Computed values

| Compound | Space group | System | Theory | Result |
|---|---|---|---|---|
| TiSiO4 | I-4 | - | PBEsol | density 1.880 g/cm³; mean distance to the nearest neighbour 1.655 Å; lattice constant a 5.591 Å; lattice constant c 7.908 Å; mean distance from the Ti site to its 4 nearest neighbours 1.797 Å |
| MoHfN2 | P3m1 | - | MACE-MPA-0 (machine-learned potential) | shear modulus (Hill average) 120.2 GPa; Young's modulus (Hill average) 314.5 GPa; elastic constant C11 396.4 GPa; elastic constant C12 163.2 GPa; elastic constant C13 214.3 GPa; elastic constant C33 528.3 GPa |
| SnSe2 | - | freestanding sheet | PBE | mean in-plane Young's modulus of the sheet 56.33 N/m |
| PbCdCs2Br6 | Fm-3m | - | PBEsol | hole mass (harmonic mean over directions) 0.517 m_e; shear modulus (Hill average) 9.70 GPa; Young's modulus (Hill average) 25.82 GPa; elastic constant C11 49.68 GPa; elastic constant C12 13.27 GPa |
| ScInN2 | P-4m2 | -0.5% biaxial strain in the (001) plane | SevenNet-l3i5+D3(BJ) (machine-learned potential) | energy relative to the unstrained cell 0.294 meV/atom; mean in-plane stress, positive in tension -0.631 GPa |
| VZrS4 | P-3m1 | +1% biaxial strain in the (0001) plane, other dimensions held | PBE+D3(BJ) | calculated band gap 0.0 eV |
| Sc3AlGaN5 | Imm2 | +2.25% biaxial strain in the (010) plane | PBE | energy relative to the unstrained cell 12.56 meV/atom; mean in-plane stress, positive in tension 8.006 GPa |
| Pt2Sn2S7Se | Cm | -3% uniaxial strain along [010] | HSE06@PBE | calculated band gap 1.4 eV |
| GaInSe3 | P6_3/mmc | - | PET-MAD-S 1.6+D3(BJ) (machine-learned potential) | lowest optical phonon at the zone centre (negative if imaginary) -131.8 cm⁻¹ |
| CdPbSe2 | P3m1 | - | PBEsol | volume 34 Å³ per atom |
| ScInSe3 | P3m1 | - | SCAN | calculated band gap 1.3 eV |
| SrRu2HfO6 | Fm-3m | - | PBEsol | volume 12 Å³ per atom |
| Nb3Ti2HfC5N | Cm | +4.5% shear strain between [001] and [010] | PBEsol | mean distance to the nearest neighbour 2.144 Å; shortest distance from N to its first shell of neighbours 2.116 Å; longest distance from N to its first shell of neighbours 2.352 Å |
| HgCs2S2O6 | R-3m | - | BLYP | mean electron effective mass 0.44 electron masses |
| SnSiO4 | I4_1/a | - | LDA (VWN) | calculated smallest direct gap 2.057 eV |
| AlGaIn2N4 | Cm | -0.75% uniaxial strain along [100] | PBEsol | calculated band gap 0.6 eV |